| crystal | system | functional | remark | result |
|---|---|---|---|---|
| decomposition of surface-bound CH₃CH₂OH to surface-bound CH₃CH₂O and H on Mo(110) with 10.7 coadsorbed F atoms per nm² | supercell area of 1.12 nm² | rev-vdW-DF2 | this method missed its lab check on clean surfaces' barriers; the layer has a lower arrangement that the search missed; the barrier may be too high, as the path starts above the reactants' lowest state | activation barrier relative to the adsorbed reactant 0.82 eV; reverse activation barrier from the separately adsorbed products 1.89 eV; coverage-induced shift of the transition-state energy from its clean-surface value, both relative to the gas phase 0.24 eV |
| loss of one H atom from adsorbed CH₃C(O)CHC(CH₂)O to the Ru(101̄5) surface, leaving CH₂C(O)CHC(CH₂)O* and H* | - | rev-vdW-DF2 | this method missed its lab check | activation barrier relative to the adsorbed reactant 0.23 eV |
| Rh(111): cyclo[CH₂CH₂CH₂CH₂CH₂CH]* → cyclo[CH₂CH₂CH₂CH₂CHCH]* + H* | - | optB88-vdW//rev-vdW-DF2 | the same calculation in rev-vdW-DF2 missed its lab check | activation barrier relative to the adsorbed reactant 0.56 eV |
| the reaction CH3C(CH2)(CH3)NH2* → CH3C(CH)(CH3)NH2* + H* on Ir(111) | - | r²SCAN+rVV10//rev-vdW-DF2 | the same calculation in rev-vdW-DF2 missed its lab check | activation barrier relative to the adsorbed reactant 0.31 eV |
| SiH₃CH₃* dissociation into SiH₂CH₃* and H* on the Si-terminated (112) surface of tetragonal MoSi₂ with 14.5 preadsorbed F atoms per nm² | supercell area of 1.24 nm² | optB88-vdW//rev-vdW-DF2 | the same calculation in rev-vdW-DF2 missed its lab check on clean surfaces' barriers; the surface itself rearranges; the layer has a lower arrangement that the search missed; the layer rearranges into a higher form than its reference, and a lower one may exist; may include a further rebuilding of the surface | activation barrier relative to the adsorbed reactant 0.86 eV; reverse activation barrier from the separately adsorbed products 0.93 eV |